Calculations on CoAg4Cu3 in P3m1 with MACE-MPA-0 (machine-learned potential) yield an elastic constant C44 of 27.95 GPa, a Poisson's ratio (Hill average) of 0.350, a longitudinal speed of sound in a polycrystal of 4.041 km/s, a transverse speed of sound in a polycrystal of 1.940 km/s and an elastic Debye temperature of 262.7 K.